Calculated properties

Compound  Symmetry  Method  Result  experiment
La3GaN  R-3c  PBEsol  density 6.67 g/cc; D(EF) 0.58 per eV per atom  -
Li4CN2S  P4/mmm  r²SCAN+rVV10  density 1.58 g/cc; formation energy ΔEcp relative to the most competing phases 26 meV/atom; cohesion energy 4.38 eV/atom  -
Tl3Ag2BiTe4  C2/m  r²SCAN+rVV10  density 8.28 g/cc  -
CoLaGe  P4/nmm  PBEsol  density 7.55 g/cc; D(EF) 0.46 per eV per atom  -
Ti2LaO5F  Cm  r2SCAN  density 4.59 g/cc; formation energy ΔEcp relative to the most competing phases 35 meV/atom; cohesion energy 6.75 eV/atom  -
BiFeO3  R3c  LDA  density 8.97 g/cc  density = 8.4 g/cm³
CrOBr2  Immm  r²SCAN+rVV10  density 4.70 g/cc; cohesion energy 3.64 eV/atom  -
RuCu2AlSi  P4mm  r2SCAN  density 7.68 g/cc; formation energy ΔEcp relative to the most competing phases 44 meV/atom; cohesion energy 4.85 eV/atom; D(EF) 0.21 per eV per atom  -